| crystal | system | functional | remark | result |
|---|---|---|---|---|
| added hydrogen atom in amorphous Ta36Si14N50 | in one cell, at the highest saddle of the easiest endless path, with nearby atoms Si 1.55, Ta 1.79, N 2.06 Å away | DFT-r2SCAN | a learned potential made the glass | q_Bader(H) -0.72 e; partial atomic volume Ω_H (rough estimate) 2.1 Å^3; largest displacement of any host atom (here Si) 0.26 angstrom |
| tetragonal polymorph of ZrO2 (P42/nmc) with 9.38% of its cation sites taken by Y and 9.38% by V | stress-free, one quasi-random Zr26Y3V3O64 cell | r2SCAN+rVV10 | this method missed its lab check | direction-averaged clamped-strain static permittivity 36.5; smallest eigenvalue of the static ε_r tensor at zero strain change 23.9; intermediate principal value of the clamped static dielectric tensor 38.1; highest principal static relative permittivity at constant strain 47.3 |